Calculated properties

Compound	Space group	System	Functional	Result	measured
delafossite copper aluminum oxide	No. 166	-2% biaxial strain in the (11-20) plane	PBEsol	lowest optical phonon at the zone centre (negative if imaginary) 147.1 cm⁻¹; mean lattice thermal conductivity at 300 K 67.68 W/(m K); lattice thermal conductivity across the c axis at 300 K 62.56 W/(m K); lattice thermal conductivity along the c axis at 300 K 77.92 W/(m K); mean lattice thermal conductivity at 300 K with a single isotope of each element 68.83 W/(m K)	unstrained CuAlO2 (delafossite, R-3m): thermal conductivity 3.5 W/(m K) (298 K), thermal conductivity 3.5 W/(m K) (298 K, bulk material)
Ti2AlN	R3m	-	r2SCAN	volume 13.1 Å³ per atom	-
Ag3GaO8P2	No. 12	-	HSE06+BSE	refractive index at 589 nm with excitons 1.983	-
CoGa5Ta2	No. 21	-	r2SCAN	net moment 0.25 μB per atom	-